{"compound": "surface reaction TiCl₄* + SiI₃* ⟶ TiCl₃* + SiClI₃* on the Si/Ti-terminated Ti₅Si₃(0001) slab", "method": "RPBE//rev-vdW-DF2", "remark": "this method puts whole depositions too far uphill; the program warned about an electronic state; an adsorbed state has a lower form, perhaps behind a barrier; a pose with a barely broken bond is lower", "reaction energy with each species adsorbed separately [eV]": 1.04}
{"compound": "β2(2×4) reconstruction of otherwise bare GaAs(001)", "system": "reaction SiH3* → SiH2* + H* (decomposition of an adsorbed fragment; the group's H moves to a surface As atom that is three or more bonds from its site, and its Si atom bonds to a surface Ga atom that is two bonds from its site) at a threefold atom at the trench's edge and the dimer atom that it bears (Ga-SiH3 and As-H), surface cell area 2.55 nm²", "method": "RPBE//r2SCAN+rVV10", "remark": "not checked against measurements", "reaction energy (ΔE_rxn) [eV]": 1.00}
{"compound": "elementary step BHOC(CH₃)(CHC(CH₃)(O))(ads) → acac(ads) + BH(ads) on the Ir(100) surface", "system": "acac: acetylacetonate", "method": "rev-vdW-DF2", "remark": "not checked against measurements", "reaction energy with each species adsorbed separately [eV]": -0.39}
{"compound": "CH₂N* → HCN* + H* on the Al-terminated D0₂₃ ZrAl₃(110) surface", "method": "r2SCAN+rVV10//rev-vdW-DF2", "remark": "not checked against measurements", "reaction energy with each species adsorbed separately [eV]": 0.75}
{"compound": "reaction H₂* → 2 H* on Al-precovered (14.9 nm⁻²), Al-terminated RuAl(100)", "system": "1.07 nm² surface supercell", "method": "rev-vdW-DF2", "remark": "not checked against measurements; the layer is metastable", "reaction energy with each species adsorbed separately [eV]": -0.25}
{"compound": "CoSi₂(110), Co/Si-terminated: cyclo[CH(CH₂CH₃)CH₂CH₂CH₂CH₂]* → cyclo[C(CH₂CH₃)CH₂CH₂CH₂CH₂]* + H*", "method": "optB88-vdW//rev-vdW-DF2", "remark": "not checked against measurements", "reaction energy with each species adsorbed separately [eV]": 0.44}
{"compound": "mono-H-terminated Si(111), one H per top-layer Si", "system": "etch step (*Si)SiF3 + F(g) → *Si• + SiF4(g) (F• breaking the last Si-Si back bond), surface unit cell of 1.15 nm²", "method": "HSE06-D3(BJ)//r2SCAN+rVV10 with a ωB97M-V cluster correction", "remark": "not checked against measurements", "overall reaction energy, separated reactants to separated products [eV]": -3.62}
{"compound": "bare α-quartz SiO2(0001), closed by siloxane bridges", "system": "reaction H2 → H* + H* (dissociative adsorption), 1.44 nm² cell", "method": "HSE06-D3(BJ)//r2SCAN+rVV10 with a CCSD(T) cluster correction", "remark": "not checked against measurements; another bond may react more easily; may be largely strain", "ΔE_rxn (separated reactants → product) [eV]": 2.54}
{"compound": "otherwise H-terminated Ge(110)", "system": "reaction PH2* + H* → PH* + H2(g) (elimination from an adsorbed fragment; the group's H leaves with the other site's H) at two bonded surface atoms (Ge-PH2 and Ge-H), surface cell area 1.36 nm²", "method": "HSE06-D3(BJ)//r2SCAN+rVV10", "remark": "not checked against measurements; the path's product lies well above the lowest", "overall reaction energy, products separated [eV]": 2.11, "reaction energy to the adsorbed products, before desorption [eV]": 2.04, "desorption energy of the gaseous product [eV]": 0.07}
{"compound": "the reaction CH2CH(CH)O* → CHCH(CH)O* + H* on Rh(100)", "method": "rev-vdW-DF2", "remark": "not checked against measurements", "reaction energy with each species adsorbed separately [eV]": 0.09}
{"compound": "reaction CuCl* + Al* → AlCl* + Cu* on Al/Cu-terminated θ-CuAl2(101)", "method": "r2SCAN+rVV10//rev-vdW-DF2", "remark": "this method puts whole depositions too far uphill", "reaction energy with each species adsorbed separately [eV]": -0.05}
{"compound": "the reaction BH3* → BH2* + H* on Mo(321) precovered with 10.8 F per nm²", "system": "1.11 nm² cell", "method": "rev-vdW-DF2", "remark": "not checked against measurements; the layer rearranges into a higher form than its reference, and a lower one may exist", "reaction energy with each species adsorbed separately [eV]": -0.03}
{"compound": "reaction HfCp2N* → HfCp2* + N* on Hf/N-terminated HfN(100)", "method": "rev-vdW-DF2", "remark": "this method puts whole depositions too far uphill; an adsorbate's ring lies on the surface, and has nearly left its metal", "reaction energy with each species adsorbed separately [eV]": 2.32}
{"compound": "the reaction HCO* → CH* + O* on Si-terminated ZrSi2(021) (axes c < a < b)", "method": "RPBE//rev-vdW-DF2", "remark": "not checked against measurements", "reaction energy with each species adsorbed separately [eV]": -1.80}
{"compound": "a-InGaZnO₄", "system": "reaction Zn-O + H2 → Zn-H + H-O of one molecule with one Zn-O bond, attack at Zn in 5-fold O coordination, breaking a typical 2.05 Å bond to O, which has 2 In and 2 Zn nearest neighbors and bond angles of 94°, 101° and 118° with that bond", "method": "r2SCAN on r2SCAN+rVV10 geometries", "remark": "the same calculation in r2SCAN+rVV10 missed its lab check on reaction energies; a learned potential made the glass; other bonds change too; the search is unsure in glasses with a metal; reducing the cations instead may be far more favourable", "net reaction energy E_rxn (reference: molecule in vacuum and empty glass matrix, negative values favorable) [eV]": 1.38}
{"compound": "the reaction Al(dmap)I* → Al(dmap)* + I* on Al/Cu-terminated η2-CuAl(001) (axes b < c < a)", "system": "dmap: 1-dimethylamino-2-propoxide", "method": "r2SCAN+rVV10//rev-vdW-DF2", "remark": "this method puts whole depositions too far uphill", "reaction energy with each species adsorbed separately [eV]": 0.05}
{"compound": "amorphous La2Si2O7", "system": "reaction Si-O + HBr → Si-Br + H-O of one molecule with one Si-O bond, at one 1.7 Å bond picked for a low product, with the attacked Si bonded to 4 O, and the leaving O to 2 Si at an angle of 140° to the bond", "method": "rev-vdW-DF2 on r2SCAN+rVV10 geometries", "remark": "the same calculation in r2SCAN+rVV10 missed its lab check on reaction energies; a learned potential made the glass; other bonds change too; the search is unsure in glasses with a metal; the molecule splits at another bond first", "net reaction energy E_rxn (reference: molecule in vacuum and empty glass matrix, negative values favorable) [eV]": -0.48}
{"compound": "OH-covered bixbyite In₂O₃(111), bridging OH site density 3.4 per nm²", "system": "reaction OH* + phenol → OPh* + H2O (surface group's replacement), surface cell area 1.78 nm²", "method": "rev-vdW-DF2//r2SCAN+rVV10", "remark": "not checked against measurements; the product isn't quite the equation's", "reaction energy ΔE, separated reactants → separated products [eV]": -0.41, "reaction energy from separated reactants to adsorbed products, before desorption [eV]": -1.42, "desorption energy of the gaseous product [eV]": 1.01}
{"compound": "the reaction Me-amd* → CH3NC(CH3)NCH2* + H* on Al-terminated NiAl(100)", "system": "Me-amd: N,N'-dimethylacetamidinate", "method": "r2SCAN+rVV10//rev-vdW-DF2", "remark": "not checked against measurements", "reaction energy with each species adsorbed separately [eV]": -0.31}
{"compound": "formation of MoBr* and HBr* from MoBr₂* and H* on Si-terminated MoSi₂(101̄1) (hexagonal phase)", "method": "optB88-vdW//rev-vdW-DF2", "remark": "this method puts whole depositions too far uphill", "reaction energy with each species adsorbed separately [eV]": 1.24}
{"compound": "the reaction HCOOH* → COOH* + H* on Ru(0001) precovered with 1.3 dmbd per nm²", "system": "1.59 nm² cell, dmbd: 2,3-dimethylbutadiene", "method": "optB88-vdW//rev-vdW-DF2", "remark": "not checked against measurements", "reaction energy with each species adsorbed separately [eV]": -0.84}
{"compound": "otherwise clean GaP(110) surface", "system": "reaction Cl* + H* → HCl(g) (recombinative desorption) at two top atoms that face each other across a trough (Ga-Cl and P-H), 1.25 nm² surface cell", "method": "rev-vdW-DF2//r2SCAN+rVV10", "remark": "not checked against measurements", "energy of reaction including desorption of the gaseous product [eV]": 1.27, "reaction energy to the adsorbed products, before desorption [eV]": 0.95, "desorption energy of the gas-phase product [eV]": 0.31}
{"compound": "Si0.5Ge0.5(100)-(2×1), with one H on each dimer atom", "system": "etch step F2(g) → F (on the site's neighbour Si) + F (on the site's own Si), with the surface's Si-Si (the named bond) parted (the first reaction of F2 near the Si-Si back bond of (*GeH)(*Si)2SiH), near the site: one Si that starts bonded to Si at 2.35, Si at 2.36, Si at 2.40 and Ge at 2.41 Å, 1.22 nm² cell", "method": "r2SCAN+rVV10", "remark": "not checked against measurements; one random arrangement of the alloy", "reaction energy ΔE_r (product relative to isolated reactants) [eV]": -7.06}
{"compound": "a-CaMgSi₂O₆", "system": "reaction Si-O + NH3 → Si-NH2 + H-O of one molecule with one Si-O bond, at one 1.6 Å bond picked as typical, with the attacked Si bonded to 4 O, and the leaving O to 1 Si, 1 Mg and 1 Ca at angles of 118° and 144° to the bond", "method": "r2SCAN+rVV10", "remark": "this method missed its lab check on reaction energies; a learned potential made the glass; other bonds change too; the search is unsure in glasses with a metal", "net reaction energy E_rxn (reference: molecule in vacuum and empty glass matrix, negative values favorable) [eV]": 0.90}
{"compound": "dissociation step *cyclo[CH(SiCl)CHCHCHCH] → *C5H5 + *SiCl on HfSi(210) (Si-terminated, axes b < c < a)", "method": "optB88-vdW//rev-vdW-DF2", "remark": "not checked against measurements", "reaction energy with each species adsorbed separately [eV]": -0.31}
{"compound": "reaction Al(dmap)(CH3)2* → Al(CH3)2* + dmap* on Ni(111)", "system": "dmap: 1-dimethylamino-2-propoxide", "method": "RPBE//rev-vdW-DF2", "remark": "this method puts whole depositions too far uphill; a pose with a barely broken bond is lower", "reaction energy with each species adsorbed separately [eV]": 0.44}
{"compound": "β-Si3N4(0001) with 6.0 OH and 6.0 NH per nm²", "system": "etch step (*N)2(*NH)Si(OH) + HF(g) + NH3(g) → (*N)2SiF(OH)···*NH2 + NH3(g) (HF adding across the Si-N back bond (to *NH), with NH3 as the proton's relay), 1.50 nm² cell", "method": "HSE06-D3(BJ)//r2SCAN+rVV10", "remark": "not checked against measurements; the surface is metastable, as it has a lower form", "overall reaction energy (isolated reactants to isolated products) [eV]": 0.51, "reaction energy from separated reactants to adsorbed products [eV]": -0.18, "desorption energy of the gas-phase product [eV]": 0.69}
{"compound": "CH₃N(CH₃)NH(a) → CH₃N(CH₂)NH(a) + H(a) on the Pt(111) facet", "method": "rev-vdW-DF2", "remark": "not checked against measurements", "reaction energy with each species adsorbed separately [eV]": 0.01}
{"compound": "Ti(CH₃)Cl(ads) → TiCl(ads) + CH₃(ads) on C54-TiSi₂(131), Si/Ti-terminated, Miller indices referred to axes a < b < c", "method": "rev-vdW-DF2", "remark": "this method puts whole depositions too far uphill", "reaction energy with each species adsorbed separately [eV]": 0.83}
{"compound": "amorphous SiOₓ with x = 1.5 (modelled as Si44O66)", "system": "reaction Si-O + HCl → Si-Cl + H-O of one molecule with one Si-O bond, lowest found in a search over such bonds", "method": "r2SCAN on r2SCAN+rVV10 geometries", "remark": "the same calculation in r2SCAN+rVV10 missed its lab check on reaction energies; the glass is a bond-switching model", "net reaction energy E_rxn (reference: molecule in vacuum and empty glass matrix, negative values favorable) [eV]": 0.04}
{"compound": "amorphous Si2N2O with 1.7 NH2, 3.4 OH and 3.4 NH per nm²", "system": "etch step (*N)(*O)2SiF + H2O(g) → (*N)(*O)SiF(OH) + *OH (H2O breaking the Si-O back bond), at the Si that starts bonded to F at 1.59, O at 1.62, O at 1.62 and N at 1.70 Å, whose 1.62 Å bond breaks, 1.18 nm² cell", "method": "r2SCAN+rVV10", "remark": "not checked against measurements; its edge-sharing tetrahedra may be unusually reactive; one patch of a glass that a learned potential made; one site of one small amorphous model; the surface is metastable, as it has a lower form", "reaction energy ΔE_r (product relative to isolated reactants) [eV]": -0.22}
{"compound": "reaction Ni(EtCp)2* → Ni(EtCp)* + (EtCp)* on Ni/Si-terminated NiSi(010) (axes b < a < c)", "method": "optB88-vdW//rev-vdW-DF2", "remark": "this method puts whole depositions too far uphill", "reaction energy with each species adsorbed separately [eV]": -2.29}